According to r2SCAN+rVV10, Ca-Ta co-doped wurtzite GaN with 25% Ca and 12.5% Ta on the cation sites (0 GPa, one Ga30Ca12Ta6N48 quasirandom supercell, spatially uniform +P to −P switching through P6_3/mmc) (remark: this method missed its lab check; real films switch at far lower fields) has an Ec,int from the path's maximum slope, forward direction of 21.2 MV/cm and an ideal coercive field from the steepest point of the switching energy profile, backward of 21.5 MV/cm.